Calculations on Al₆Ga₅La₃ [Pmmn] with r2SCAN meta-GGA yield a number of electrons in occupied 5d states per La atom of 2.3, a DOS-weighted average of E − EF over occupied La 5d states of -2.38 eV, a number of electrons in occupied 4f states per La atom of 0.2, a DOS-weighted average of E − EF over occupied La 4f states of -1.55 eV, a number of electrons in occupied 4s states per Ga atom of 1.1 and a DOS-weighted average of E − EF over occupied Ga 4s states of -6.68 eV.